Calculated properties

| Crystal | Space group | Case | Method | Result |
|---|---|---|---|---|
| SrPd3Au2 | P6/mmm | - | r2SCAN | lattice constant a 5.520 Å; unit cell dimension c 4.471 Å; crystallographic density D_x 11.27 g/cc; average nearest-neighbour interatomic distance 2.819 Å |
| B3GaN4 | P3m1 | - | r2SCAN | lowest zone-center optical phonon frequency (negative if imaginary) 177.4 cm-1 |
| KNaCdO2 | C2/m | - | MACE-MPA-0 (machine-learned potential) | Hill shear modulus 20.54 GPa; E_VRH 51.85 GPa; VRH Poisson's ratio 0.262; v_L (polycrystal) 4.091 km s⁻¹; speed of sound (shear waves, polycrystal) 2.323 km s⁻¹; Debye temperature from elastic wave velocities 293.3 K |
| ScGaAl2N4 | Cmmm | +0.75% uniaxial strain along [100] | TM | E_strain 0.606 meV per atom; uniaxial stress σ (positive in tension) 2.827 GPa |